SnSi4Ge5 (space group I-4), +1.6% uniaxial deformation along [001]
functional: PET-OMat-S (machine-learned potential)
cell volume per atom: 23.4 Å^3/atom

ThCr2Si2-type BaNi2As2, +1.5% uniaxial deformation along [001]
functional: MACE-MPA-0 (machine-learned potential)
strain energy: 0.489 meV atom⁻¹
σ_uniaxial (tensile > 0): 0.484 GPa